compound & case & method & remark & result \\
\hline
wurtzite Al$_{0.67}$Sc$_{0.33}$N doped with 8.33% Ga on the cation sites & film orientation (0001), biaxial strain -2%, one Al$_{28}$Sc$_{16}$Ga$_4$N$_{48}$ SQS, switching path: uniform, via layered hexagonal & r²SCAN & not checked against measurements & activation barrier for ferroelectric switching 401.4 meV per formula unit; energy of the switched state referenced to the as-built state, dopants staying on the same sites 1.5 meV per formula unit \\
polar orthorhombic (Pca21) Hf0.5Zr0.5O2 with Y on 6.25% of the cation sites and compensating vacancies on 1.56% of the O sites & (111) film at -3% biaxial strain, one quasi-random Hf15Zr15Y2O63 cell, uniform polarization reversal with oxygen crossing the cation planes, through Pbcm & r²SCAN & not checked against measurements & activation barrier for ferroelectric switching 137.4 meV per formula unit; energy of the switched state referenced to the as-built state, dopants staying on the same sites 12.8 meV per formula unit; spontaneous polarisation along c, taken as half the switched charge 67.3 μC/cm2 \\
Hf$_{0.5}$Zr$_{0.5}$O$_2$ in the polar orthorhombic Pca2_1 phase & ε = -3% (biaxial), (001) film, Hf$_{16}$Zr$_{16}$O$_{64}$ SQS supercell, uniform P reversal, oxygen moving across the cation planes via a Pbcm structure & PBEsol & not checked against measurements & activation barrier for ferroelectric switching 110.4 meV per formula unit; spontaneous polarisation along c, taken as half the switched charge 65.1 μC/cm2 \\
wurtzite ZnO with Li on 8.33% of the cation sites and Ga on 8.33% of the cation sites & stress-free, one quasi-random Zn40Li4Ga4O48 cell, lowest unconstrained path found for polarization reversal in 48 formula units & LDA & not checked against measurements & activation barrier for ferroelectric switching 53.3 meV per formula unit \\